Simulation summary

[rev-vdW-DF2] surface reaction CH3CO_ads → CH3_ads + CO_ads over Rh(100) (remark: not checked against measurements): reaction energy for separately adsorbed reactants and products = -0.16 eV